First-principles data

With HSE06, we obtain for In4LiY5 in P4/mmm, tetragonal a density of states within about 0.2 eV of the Fermi level of 0.394 states/eV per atom.
With PBEsol, we obtain for ordered Hf0.5Ti2.5C2 in P3m1, trigonal a density of states within about 0.2 eV of the Fermi level of 0.304 states/eV per atom.
With PBEsol, we obtain for Ca3Ga4Si2 in C2/m a density of states within about 0.2 eV of the Fermi level of 0.304 states/eV per atom.
With LDA, we obtain for Ta4Ge3P in R-3m, rhombohedral a density of states within about 0.2 eV of the Fermi level of 0.388 states/eV per atom.
With PBEsol, we obtain for lithium tetrathioantimonate in I4/mmm, tetragonal a density of states within about 0.2 eV of the Fermi level of 0.552 states/eV per atom.
Calculations on ZrSnSe4 in C2/m, monoclinic with revTPSS yield a density of states within about 0.2 eV of the Fermi level of 0.267 states/eV per atom.
With MVS, we obtain for ZrAuF6 in Fm-3m a density of states within about 0.2 eV of the Fermi level of 0.785 states/eV per atom.
Calculations on chromium metal in Im-3m, cubic with PBEsol yield a density of states within about 0.2 eV of the Fermi level of 0.694 states/eV per atom and a mean Fermi velocity of 5.329 10⁵ m/s.
With rev-vdW-DF2, we obtain for SnNS3 in R-3 (remark: doubtful: it relaxed to a cell whose proportions differ from the given one's by over 8%) a density of states within about 0.2 eV of the Fermi level of 0.270 states/eV per atom.
Calculations on LuGa2Al2 in I4/mmm (+2% biaxial strain in the (001) plane) with AM05 yield a density of states within about 0.2 eV of the Fermi level of 0.462 states/eV per atom.
Calculations on W7Nb2 in P-3m1, trigonal with r2SCAN (remark: doubtful) yield a density of states within about 0.2 eV of the Fermi level of 0.350 states/eV per atom.
Calculations on Cu2ThSb2 in P-3m1, trigonal (+1.5% biaxial strain in the (0001) plane) with PBEsol yield a density of states within about 0.2 eV of the Fermi level of 0.180 states/eV per atom, an energy relative to the unstrained cell of 5.863 meV/atom and a mean in-plane stress, positive in tension of 2.724 GPa.
Calculations on Al4CuAg2Ir in P3m1, trigonal with r2SCAN yield a density of states within about 0.2 eV of the Fermi level of 0.213 states/eV per atom.
With r2SCAN+rVV10, we obtain for CrSn2Te6 in C2/m, monoclinic a density of states within about 0.2 eV of the Fermi level of 0.521 states/eV per atom, a spin polarisation near the Fermi level of 4.99 % and a largest spin moment on one atom of 3.224 μB.
Calculations on SrMgAg2In2 in P-3m1 with HSE12s yield a density of states within about 0.2 eV of the Fermi level of 0.387 states/eV per atom.
With TM, we obtain for body-centered cubic vanadium metal (+1% biaxial strain in the (111) plane) a density of states within about 0.2 eV of the Fermi level of 1.770 states/eV per atom, a mean Fermi velocity of 3.916 10⁵ m/s, an energy relative to the unstrained cell of 0.110 meV/atom and a mean in-plane stress, positive in tension of 0.568 GPa.
With LDA, we obtain for Zn3Cu2Mn3 in Immm, orthorhombic a density of states within about 0.2 eV of the Fermi level of 0.755 states/eV per atom, a spin polarisation near the Fermi level of -43.90 % and a largest spin moment on one atom of 3.248 μB.
With PBEsol, we obtain for AgCSe3 in R-3c, rhombohedral a density of states within about 0.2 eV of the Fermi level of 0.398 states/eV per atom.
With LDA, we obtain for niobium disulphide in R-3m, rhombohedral (-1.2% biaxial strain in the (0001) plane) a density of states within about 0.2 eV of the Fermi level of 0.519 states/eV per atom, a mean Fermi velocity of 4.922 10⁵ m/s, an energy relative to the unstrained cell of 3.230 meV/atom and a mean in-plane stress, positive in tension of -2.473 GPa.
Calculations on Al3Cu3Pt in R3m, rhombohedral with LDA yield a density of states within about 0.2 eV of the Fermi level of 0.337 states/eV per atom.
Calculations on Bi4Sb3Se in Pm, monoclinic (on the lattice of Bi4As3Se) with PBEsol+D3(BJ) yield a density of states within about 0.2 eV of the Fermi level of 0.434 states/eV per atom.
With HSE06, we obtain for Zr4P3O in Cmmm (+3.6% shear strain between [001] and [010]) a density of states within about 0.2 eV of the Fermi level of 0.435 states/eV per atom.
With r2SCAN, we obtain for InGa3As2Bi2 in Pmm2, orthorhombic (on the lattice of InGa3As2Sb2) a density of states within about 0.2 eV of the Fermi level of 0.021 states/eV per atom.
Calculations on TaHf4N4 in I4/m, tetragonal with rVV10 yield a density of states within about 0.2 eV of the Fermi level of 0.290 states/eV per atom.
With MVS, we obtain for yttrium diselenide in C2/m, monoclinic (on the lattice of ScSe2) a density of states within about 0.2 eV of the Fermi level of 0.060 states/eV per atom.
With PBEsol, we obtain for ZnAuY4 in P4/mmm, tetragonal (-1.2% biaxial strain in the (001) plane) a density of states within about 0.2 eV of the Fermi level of 1.493 states/eV per atom, an energy relative to the unstrained cell of 1.692 meV/atom and a mean in-plane stress, positive in tension of -0.993 GPa.
With rev-vdW-DF2, we obtain for Re2SSeTe2 in P3m1, trigonal (on the lattice of W2SSeTe2) a density of states within about 0.2 eV of the Fermi level of 0.925 states/eV per atom.
With PBEsol, we obtain for ordered NaSi0.75Ge0.25 in Pmm2, orthorhombic (on the lattice of Na4Ga3Ge) a density of states within about 0.2 eV of the Fermi level of 0.412 states/eV per atom.
With r2SCAN, we obtain for Sn2TeSe in P-6m2 a density of states within about 0.2 eV of the Fermi level of 0.147 states/eV per atom and a mean Fermi velocity of 5.770 10⁵ m/s.
With HSE12s, we obtain for Pt5CoSi3 in I-4m2, tetragonal a density of states within about 0.2 eV of the Fermi level of 0.124 states/eV per atom.
Calculations on PdNiRh4Mn2 in Cmmm, orthorhombic with PBEsol yield a density of states within about 0.2 eV of the Fermi level of 1.176 states/eV per atom, a spin polarisation near the Fermi level of 36.04 % and a largest spin moment on one atom of 3.004 μB.
Calculations on NiV6Si in Pm-3, cubic with LDA yield a density of states within about 0.2 eV of the Fermi level of 1.773 states/eV per atom and a largest spin moment on one atom of 0.000 μB.